{"formula": "InGaAs2", "sg": "Cm", "case": "biaxially strained by +0.75% in the (001) plane", "xc": "DFT (PBEsol)", "remark": "without LO-TO splitting", "top optical phonon [cm-1]": 246}
{"formula": "Ti2N", "sg": "P-3m1", "case": "lattice fixed to that of Hf2N", "xc": "HSE06 hybrid DFT", "remark": "without LO-TO splitting", "top optical phonon [cm-1]": 433}
{"formula": "AlInWO6", "sg": "P312", "case": "+2% biaxial strain in the (10-10) plane", "xc": "r2SCAN meta-GGA", "remark": "without LO-TO splitting", "top optical phonon [cm-1]": 823}
{"formula": "HfPtS4", "sg": "P-3m1", "case": "biaxially strained by -2% in the (0001) plane", "xc": "HSE06+D3", "remark": "without LO-TO splitting", "top optical phonon [cm-1]": 357}
{"formula": "AuAgIn4", "sg": "P2/m", "case": "on the lattice of AuAgSn4", "xc": "PET-OMAD-S (machine-learned potential)", "remark": "without LO-TO splitting", "top optical phonon [cm-1]": 130}
{"formula": "Ca2AgCuAs2", "sg": "P-6m2", "case": "on the lattice of Sr2AgCuAs2", "xc": "SevenNet-0 (machine-learned potential)", "remark": "without LO-TO splitting", "top optical phonon [cm-1]": 176}
{"formula": "Sr6AsN", "sg": "C2/m", "case": "-3% strain applied along the [100] axis", "xc": "CHGNet 0.3.0 (machine-learned potential)", "remark": "without LO-TO splitting", "top optical phonon [cm-1]": 227}
{"formula": "Hf2Ge2SeS", "sg": "P4mm", "xc": "N12", "remark": "without LO-TO splitting", "top optical phonon [cm-1]": 263}
{"formula": "HfTiAu2", "sg": "P4mm", "xc": "HSE06 hybrid DFT", "remark": "without LO-TO splitting", "top optical phonon [cm-1]": 260}
{"formula": "BaLuO6I", "sg": "P312", "xc": "DFT (PBEsol)", "remark": "without LO-TO splitting", "top optical phonon [cm-1]": 668}
{"formula": "ZrNbSn", "sg": "I4/mmm", "xc": "DFT (PBEsol)", "remark": "without LO-TO splitting", "top optical phonon [cm-1]": 243}
{"formula": "HfMo2VC4", "sg": "I4/mmm", "xc": "PET-MAD-S 1.6 (machine-learned potential)", "remark": "without LO-TO splitting", "top optical phonon [cm-1]": 699}
{"formula": "ZrSn3S8", "sg": "R-3m", "xc": "r²SCAN+D3(BJ)", "remark": "without LO-TO splitting", "top optical phonon [cm-1]": 343}
{"formula": "K4Na2PSb", "sg": "P-6m2", "xc": "PET-OMat-S (machine-learned potential)", "remark": "without LO-TO splitting", "top optical phonon [cm-1]": 169}
{"formula": "Cu3AsO2Se2", "sg": "C2", "xc": "r2SCAN meta-GGA", "remark": "without LO-TO splitting", "top optical phonon [cm-1]": 711}
{"formula": "KGaTe2", "sg": "I4/mcm", "xc": "HSE06 hybrid DFT", "remark": "without LO-TO splitting", "top optical phonon [cm-1]": 230}
{"formula": "LaPtZn", "sg": "P6_3/mmc", "xc": "HSE12", "remark": "without LO-TO splitting", "top optical phonon [cm-1]": 188}
{"formula": "In3GaAlSb5", "sg": "Imm2", "xc": "r2SCAN meta-GGA", "remark": "without LO-TO splitting", "top optical phonon [cm-1]": 313}
{"formula": "weberite-type La3TaO7", "xc": "DFT (PBEsol)", "remark": "without LO-TO splitting", "top optical phonon [cm-1]": 841}
{"formula": "Ca3Al", "sg": "Pm-3m", "xc": "DFT-LDA", "remark": "without LO-TO splitting", "top optical phonon [cm-1]": 223}
{"formula": "BaLaNi2Bi2", "sg": "P-3m1", "xc": "r2SCAN meta-GGA", "remark": "without LO-TO splitting", "top optical phonon [cm-1]": 184}
{"formula": "CdZn2Te3", "sg": "Cc", "case": "biaxially strained by -0.75% in the (001) plane", "xc": "r2SCAN meta-GGA", "remark": "without LO-TO splitting", "top optical phonon [cm-1]": 183}
{"formula": "GeSn2S3Se3", "sg": "R3", "xc": "rVV10", "remark": "without LO-TO splitting", "top optical phonon [cm-1]": 298}
{"formula": "V", "sg": "P6/mmm", "xc": "PET-MAD-S 1.6 (machine-learned potential)", "remark": "without LO-TO splitting", "top optical phonon [cm-1]": 265}
{"formula": "K4HgSb2", "sg": "R-3m", "xc": "DFT (PBEsol)", "remark": "without LO-TO splitting", "top optical phonon [cm-1]": 189}
{"formula": "TaRh5", "sg": "Cmmm", "xc": "DFT (PBEsol)", "remark": "without LO-TO splitting", "top optical phonon [cm-1]": 249}
{"formula": "Ta3Nb3As3Sb2P", "sg": "C2", "xc": "r2SCAN meta-GGA", "remark": "without LO-TO splitting", "top optical phonon [cm-1]": 347}
{"formula": "HfZrTiTe6", "sg": "P3m1", "xc": "r²SCAN+rVV10", "remark": "without LO-TO splitting", "top optical phonon [cm-1]": 252}
{"formula": "HfTiAl2", "sg": "P4/mmm", "xc": "SevenNet-0 (machine-learned potential)", "remark": "without LO-TO splitting", "top optical phonon [cm-1]": 263}
{"formula": "Ta3W2Mo", "sg": "Cmm2", "xc": "MACE-MPA-0 (machine-learned potential)", "remark": "without LO-TO splitting", "top optical phonon [cm-1]": 201}
{"formula": "Ti2Rh2SbAs", "sg": "P-4m2", "xc": "r2SCAN meta-GGA", "remark": "without LO-TO splitting", "top optical phonon [cm-1]": 288}
{"formula": "Mg3GeN", "sg": "Pm-3m", "xc": "PET-MAD-S 1.6 (machine-learned potential)", "remark": "without LO-TO splitting", "top optical phonon [cm-1]": 500}